Computed values

HSE06-D3//r2SCAN+rVV10 gives 3-hexyne adsorbed on β-Si3N4(0001) with 6.0 NH2 and 6.0 NH per nm² (coverage 0.67 per nm², intact) (remark: not checked against measurements) an adsorption energy (negative if bound) of -0.57 eV.